First-principles data

monoclinic HfO2 (P21/c), La on Hf's site next to interstitial H, in its lowest form at each charge by HSE06 (remark: not checked against measurements) -> ΔE<sub>f</sub> (q = 0) at a hydrostatic volume change ΔV/V<sub>0</sub> = -1.5% 263 meV, ΔE<sub>f</sub> (q = 0) at a hydrostatic volume change ΔV/V<sub>0</sub> = +1.5% -292 meV, strain-induced shift in formation energy under -2% in-plane biaxial strain on (001), charge state q = 0 593 meV, strain-induced shift in formation energy under +2% in-plane biaxial strain on (001), charge state q = 0 -591 meV, formation energy relative to the unstrained crystal at -1% strain under [100] uniaxial stress, defect charge 0 87 meV, formation energy relative to the unstrained crystal at +1% strain under [100] uniaxial stress, defect charge 0 -101 meV